Simulation summary

DFT (LDA) gives the PtRhScY(110) surface (P4mm, #99) (t_film = 7.0 Å) a WF of 3.91 eV.